Calculated properties

Within MACE-MPA-0 (machine-learned potential), Sc2Cd (I4/mmm) is found to have an elastic constant C44 of 55.69 GPa, a Poisson's ratio (Hill) of 0.262, a polycrystalline longitudinal sound velocity of 4.287 km/s, a transverse sound velocity vt of the polycrystalline aggregate of 2.434 km/s and a Debye temperature derived from elastic moduli of 281.6 K.
TiNiCo2 (P4/mmm) was studied in PBEsol (remark: doubtful), where its spin polarization P close to the Fermi level equals -51.83 %.
La2Te2S (R-3m) (-1.5% biaxial strain in the (0001) plane) was studied in TASK, where its mh* (harmonic average over directions) equals 0.730 m_0.
Within r2SCAN+rVV10, FeAgO4 (I-4) (+1.6% biaxial strain in the (100) plane, other dimensions held) is found to have a magnetic moment of 0.18 μB/atom.
UPd2Ga3 (P6/mmm) was studied in HSE06 (remark: not the ground state; doubtful: it includes the strain energy of another functional's geometry), where its formation energy from the elements equals -0.79 eV/atom.
NbMo2Se4Te2 (P-6m2) was studied in LDA, where its formation energy from the elements equals -0.54 eV/atom.
MoAlO2 (R-3m) was studied in PET-MAD-S 1.6 (machine-learned potential), where its bulk modulus B0 equals 241 GPa.
ZnWO4 (P2/c) (-2% biaxial strain in the (010) plane) was studied in r2SCAN, where its mh* (harmonic average over directions) equals 1.031 m_0, its strain energy per atom equals 7.741 meV/atom and its average in-plane normal stress (+ tensile, − compressive) equals -5.687 GPa.
Within HSE06, Mg2InN (R-3m) is found to have a N(E) within ~0.2 eV of EF of 0.169 states/eV per atom, an average band velocity magnitude at EF of 6.370 10⁵ m/s, a G_Hill of 34.73 GPa, a Hill-averaged Young's modulus of 88.49 GPa, an elastic constant C11 of 178.7 GPa and an elastic constant C12 of 43.75 GPa.
Al2SSeTe (Cm) was studied in PBEsol, where its lowest ω_opt(Γ) (< 0 if imaginary) equals 51.17 cm-1.
SrMnIrAs2 (F222) was studied in SevenNet-l3i5 (machine-learned potential), where its atomic volume equals 20.2 Å^3/atom.
Within PBEsol, Cu2Bi2O7 (C2/m) is found to have a reflectance at 589 nm of 36.85 %, a refractive index at 589 nm of 2.446, a k at 589 nm of 1.903, a refractive index at 193 nm of 1.794 and a k at 193 nm of 0.941.
NdZnIn3 (I4mm) was studied in PBEsol+U, where its magnetic moment equals 0.64 μB/atom.
Ni2GaSnAl (P2/m) was studied in r2SCAN, where its unit-cell edge length a equals 5.008 Å, its unit cell dimension b equals 4.145 Å, its unit-cell edge length c equals 7.182 Å, its calculated density equals 7.413 g/cm3, its mean NN distance equals 2.463 Å and its interaxial angle β in the conventional cell equals 90.41 deg.
Within PET-OMat-S (machine-learned potential), NbReTe4 (Pmmn) (remark: doubtful: it includes the strain energy of another functional's geometry) is found to have a formation energy from the elements of -0.23 eV/atom.
Ga4N2PSb (Amm2) was studied in PET-MAD-S 1.6 (machine-learned potential), where its lowest ω_opt(Γ) (< 0 if imaginary) equals 65.52 cm-1.
Co4Ni4N (I4/mmm) (under uniaxial strain of +3.6% in the [001] direction, other dimensions fixed) was studied in HSE06, where its N(E) within ~0.2 eV of EF equals 0.341 states/eV per atom, its spin polarization P close to the Fermi level equals -47.28 % and its max. atomic spin moment ms equals 2.161 Bohr magnetons.
KScBi2O6 (R3) (ordered, space group R3, 100% unlike pairs) was studied in HSE06, where its atomic volume equals 15.0 Å^3/atom.
Y4AsSb2Se (Imma) (ordered, space group Imma, 46% unlike pairs) was studied in LDA, where its N(E) within ~0.4 eV of EF equals 0.270 states/eV per atom.
C2I4O2Pt2 (C2/c) was studied in rev-vdW-DF2 (remark: doubtful), where its mh* (harmonic average over directions) equals 1.925 m_0.
Within PBEsol, K2NiF4-type dicalcium silicate (under 4 GPa pressure) is found to have a mh* (harmonic average over directions) of 1.052 m_0.
Within PET-OMAD-S (machine-learned potential), Mg3ZnCd2S4Se2 (P1) is found to have an atomic volume of 23.7 Å^3/atom.
CS2 (carbon disulfide) (P42/mnm) was studied in vdW-DF3-opt2, where its electron band mass equals 1.04 m_0.
Within PBEsol, Au3Ag4 (Immm) is found to have a formation energy from the elements of -0.06 eV/atom.